Computed values

At the r²SCAN level, FeCo4Al (space group P4/nmm) shows a density of 7.77 g/cm³, an energy above competing phases of 21 meV/atom, a cohesive energy of 4.77 eV/atom and a states at Fermi level of 0.60 per eV per atom.
According to r2SCAN+rVV10, 1T-chromium diselenide has a density of 5.73 g/cm³, an energy above competing phases of 44 meV/atom, a cohesive energy of 3.69 eV/atom and a states at Fermi level of 0.50 per eV per atom.
According to r²SCAN, Sc3PtCu2 (space group P-3m1) has a density of 7.36 g/cm³, an energy above competing phases of 0 meV/atom, a cohesive energy of 4.91 eV/atom and a states at Fermi level of 0.61 per eV per atom.
According to r²SCAN, HfSn2O6 (space group Pbcn, #60) has a density of 7.86 g/cm³, an energy above competing phases of 24 meV/atom and a cohesive energy of 5.81 eV/atom.
According to r2SCAN+rVV10, Sr5Ta4O15 (space group P-3m1) has a density of 7.35 g/cm³, an energy above competing phases of 14 meV/atom and a cohesive energy of 6.95 eV/atom.
According to HSE, Gd15YCu16O48 (space group R3, #146) has a density of 8.12 g/cm³ and an energy above competing phases of 125 meV/atom.
At the r²SCAN level, DyNi4In6 (space group P-6m2, #187) shows a density of 8.96 g/cm³, an energy above competing phases of 106 meV/atom and a states at Fermi level of 0.53 per eV per atom.
At the r2SCAN+U level, antipovite (Cu5O2(PO4)2) shows a density of 4.76 g/cm³.
According to r2SCAN+rVV10, BaLa2MgO5 (space group I4/mcm, #140) has a density of 6.28 g/cm³, an energy above competing phases of 22 meV/atom and a cohesive energy of 6.34 eV/atom.
At the HSE level, BaTi2Nb2O6 (space group P4/mmm, #123) shows a density of 6.28 g/cm³ and an energy above competing phases of 39 meV/atom.
At the vdW-DF-cx level, Hf3Se5 (space group P31m) shows a density of 7.36 g/cm³, an energy above competing phases of 274 meV/atom and a states at Fermi level of 0.43 per eV per atom.
As measured, Nb (Im-3m) has a cohesive energy of 720.7 kJ/mol, or 7.47 eV per atom. As measured, Nb (cubic, Im-3m) has a density of 8.57 g/cm³ (298 K). According to r²SCAN, Nb (columbium) (space group Pm-3n, #223) (no spin) has a density of 8.34 g/cm³, a cohesive energy of 6.33 eV/atom and a states at Fermi level of 1.29 per eV per atom.
At the r²SCAN level, Cu2ZnSnSe3S (space group P1, #1) shows a density of 5.42 g/cm³, an energy above competing phases of 16 meV/atom and a cohesive energy of 3.38 eV/atom.
At the r2SCAN+rVV10 level, LiGe3AsTe5 (space group Cm, #8) shows a density of 5.90 g/cm³, an energy above competing phases of 38 meV/atom and a cohesive energy of 3.12 eV/atom.
According to r²SCAN, ordered YSe0.75S0.25 (space group R-3m, #166) has a density of 5.57 g/cm³, an energy above competing phases of 7 meV/atom, a cohesive energy of 5.45 eV/atom and a states at Fermi level of 0.38 per eV per atom.
At the r²SCAN level, monoclinic rubidium tantalate (space group C2/m, #12) shows a density of 6.27 g/cm³, an energy above competing phases of -14 meV/atom and a cohesive energy of 6.30 eV/atom.
At the r²SCAN level, Zn4InGaO7 (space group P63/mmc, #194) shows a density of 6.06 g/cm³, an energy above competing phases of 13 meV/atom and a cohesive energy of 4.15 eV/atom.
At the r²SCAN level, FeNbTe3 (space group P21/m, #11) shows a density of 6.23 g/cm³, an energy above competing phases of 4 meV/atom and a cohesive energy of 3.96 eV/atom.
As measured, Bi2Te2S (R-3m) has a density of 7.4 g/cm³ (tetradymite, specific gravity of mineral). At the r2SCAN+rVV10 level, tetradymite (Bi2Te2S) shows a density of 7.34 g/cm³, an energy above competing phases of -11 meV/atom and a cohesive energy of 2.98 eV/atom.
At the r²SCAN level, Mo3Rh4 (space group Immm, #71) shows a density of 11.52 g/cm³, an energy above competing phases of 44 meV/atom, a cohesive energy of 5.70 eV/atom and a states at Fermi level of 0.77 per eV per atom.
According to r2SCAN+rVV10, KSn3As3 (space group Pnma, #62) has a density of 5.08 g/cm³, an energy above competing phases of -30 meV/atom and a cohesive energy of 3.25 eV/atom.
At the GGA-PBEsol level, Zr2Ni3Ge4 (space group Cmce, #64) shows a density of 8.29 g/cm³, an energy above competing phases of 12 meV/atom and a states at Fermi level of 0.47 per eV per atom.
In the lab, Ti3SnC2 (P63/mmc) shows a density of 5.95 g/cm³ (theoretical density from lattice parameters). According to r2SCAN+rVV10, Ti3SnC2 MAX phase has a density of 6.02 g/cm³, a cohesive energy of 6.53 eV/atom and a states at Fermi level of 0.329 per eV per atom.
According to r²SCAN, LaHf3N4 (space group P63/mmc, #194) has a density of 11.76 g/cm³, an energy above competing phases of 42 meV/atom, a cohesive energy of 7.14 eV/atom and a states at Fermi level of 0.30 per eV per atom.